{"compound": "TcPt3O6", "space_group": "Cmmm", "method": "PBEsol+DMFT", "largest screened d-shell local moment in the paramagnetic phase [Bohr magnetons]": 0.027, "largest unscreened (instantaneous) d-shell local moment [Bohr magnetons]": 1.127, "ratio of the quasiparticle effective mass to the band mass": 1.016}
{"compound": "W2Mo2CrN5", "space_group": "P3m1", "system": "-0.75% uniaxial strain along [0001]", "method": "PBEsol+DMFT", "largest screened d-shell local moment in the paramagnetic phase [Bohr magnetons]": 1.774, "largest unscreened (instantaneous) d-shell local moment [Bohr magnetons]": 2.572, "ratio of the quasiparticle effective mass to the band mass": 2.067}
{"compound": "Ni3In2Te2", "space_group": "C2/m", "system": "+1% biaxial strain in the (100) plane", "method": "PBEsol+DMFT", "largest screened d-shell local moment in the paramagnetic phase [Bohr magnetons]": 0.071, "largest unscreened (instantaneous) d-shell local moment [Bohr magnetons]": 0.965, "ratio of the quasiparticle effective mass to the band mass": 1.230}
{"compound": "Cr5Si", "space_group": "P-3m1", "system": "on the lattice of Fe5Si", "method": "PBEsol+DMFT", "largest screened d-shell local moment in the paramagnetic phase [Bohr magnetons]": 0.433, "largest unscreened (instantaneous) d-shell local moment [Bohr magnetons]": 2.029, "ratio of the quasiparticle effective mass to the band mass": 1.381}